ordered AlSb₀.₇₅As₀.₂₅ (P4̄3m), neutral aluminum vacancy (V(Al)); r2SCAN+rVV10 with the RPA's correction; energy of a vacancy of Al with the RPA's correction 3.79 eV